Simulation summary

Zr(OH)3–OZr(OH)3 + H3O⁺(aq) (Zr–O acid hydrolysis, ZrO2 cluster model), 4 further explicit waters, etchant at 1 mol/L, hydrolysis by ωB97M-V/SMD//B3LYP-D4 (remark: this method missed its lab check; the change with temperature is unreliable; the metal has fewer neighbors than in many solids, so may react far more easily than its film; the metal may hold too few waters; ωB97M-V's barriers on metals are below measured ones; forms with a further bridge, which can be much lower, were left out) -> activation free energy at 80 °C (largest rise from the reactants or any earlier minimum) 55.9 kJ mol⁻¹, log10(k_Eyring/s⁻¹) per bond at 80 °C with 1 mol/L etchant 4.6, activation free energy at 160 °C (largest rise from the reactants or any earlier minimum) 57.2 kJ mol⁻¹, log10(k_Eyring/s⁻¹) per bond at 160 °C with 1 mol/L etchant 6.1
aqueous cleavage of the Si-Si bond of Si(OH)-Si at a corner of a ten-atom cage cut from silicon and capped with H, as on a (111) face (a cluster model of silicon) by HF with H3O⁺, 3 further explicit waters, etchant at 1 mol/L, its parts already together, associative path by ωB97M-V/SMD//B3LYP-D4 (remark: this method missed its lab check; the change with temperature is unreliable; a lower path may exist) -> activation free energy at 80 °C (largest rise from the reactants or any earlier minimum) 120.5 kJ mol⁻¹, log10 k (Eyring, per bond, k in s⁻¹, 80 °C, 1 M preassociated etchant) -5.0
Si-O bond-breaking step in the etching of borosilicate glass by aqueous H3PO4 + H3O⁺ (cluster model Si(OH)3-OB(OH)2), 3 further explicit waters, etchant at 1 mol/L, its parts already together, associative path by ωB97M-V/SMD//B3LYP-D4 (remark: this method missed its lab check; the change with temperature is unreliable) -> activation free energy at 80 °C (largest rise from the reactants or any earlier minimum) 79.5 kJ mol⁻¹, log10 k (Eyring, per bond, k in s⁻¹, 80 °C, 1 M preassociated etchant) 1.1, activation free energy at 160 °C (largest rise from the reactants or any earlier minimum) 99.2 kJ mol⁻¹, log10 k (Eyring, per bond, k in s⁻¹, 160 °C, 1 M preassociated etchant) 1.0
wet-etch reaction in which aqueous F⁻ breaks the Si-Si bond of silicon modeled as a SiH(SiH3)2-SiH3 cluster, 3 further explicit waters, etchant at 1 mol/L, associative path by ωB97M-V/SMD//B3LYP-D4 (remark: this method missed its lab check; the change with temperature is unreliable) -> activation free energy at 80 °C (largest rise from the reactants or any earlier minimum) 120.1 kJ mol⁻¹, log10(k_Eyring/s⁻¹) per bond at 80 °C with 1 mol/L etchant -4.9
Sn–N bond breaking by HF(aq) aided by H3O⁺(aq) at an oxidized tin nitride surface (cluster model: SnF3-NHSn(OH)3), 3 further explicit waters, etchant at 1 mol/L, its parts already together, a path on which the metal first binds the new group by ωB97M-V/SMD//B3LYP-D4 (remark: this method missed its lab check; the change with temperature is unreliable; the metal has fewer neighbors than in many solids, so may react far more easily than its film; the metal may hold too few waters; ωB97M-V's barriers on metals are below measured ones; forms with a further bridge, which can be much lower, were left out) -> activation free energy at 80 °C (largest rise from the reactants or any earlier minimum) 87.5 kJ mol⁻¹, log10 k (Eyring, per bond, k in s⁻¹, 80 °C, 1 M preassociated etchant) -0.1
reaction in which OH⁻, accompanied by N(CH3)4⁺, splits the Si–N bond of the silicon nitride model fragment Si(OH)2F-NHSiH3 in an aqueous medium, 3 further explicit waters, etchant at 1 mol/L, its parts already together, associative path by ωB97M-V/SMD//B3LYP-D4 (remark: this method missed its lab check; the change with temperature is unreliable; ωB97M-V's Si-N barriers are far below those from measured etch rates) -> activation free energy at 80 °C (largest rise from the reactants or any earlier minimum) 63.5 kJ mol⁻¹, log10 k (Eyring, per bond, k in s⁻¹, 80 °C, 1 M preassociated etchant) 3.5
aqueous Sn(OH)-OSnOH + HF2⁻ reaction (Sn–O cleavage, SnO cluster model), 3 further explicit waters, etchant at 1 mol/L, a path on which the metal first binds the new group by ωB97M-V/SMD//B3LYP-D4 (remark: this method missed its lab check; the change with temperature is unreliable; rough, as its top isn't a saddle; the metal has fewer neighbors than in many solids, so may react far more easily than its film; the metal may hold too few waters; ωB97M-V's barriers on metals are below measured ones; forms with a further bridge, which can be much lower, were left out) -> activation free energy at 80 °C (largest rise from the reactants or any earlier minimum) 28.8 kJ mol⁻¹, log10(k_Eyring/s⁻¹) per bond at 80 °C with 1 mol/L etchant 8.6
aqueous Si(OSiH3)(OH)2-OH + H2F3⁻ reaction (Si–O cleavage, SiO2 cluster model), 3 further explicit waters, etchant at 1 mol/L, associative path by ωB97M-V/SMD//B3LYP-D4 (remark: this method missed its lab check; the change with temperature is unreliable) -> activation free energy at 80 °C (largest rise from the reactants or any earlier minimum) 56.3 kJ mol⁻¹, log10(k_Eyring/s⁻¹) per bond at 80 °C with 1 mol/L etchant 4.5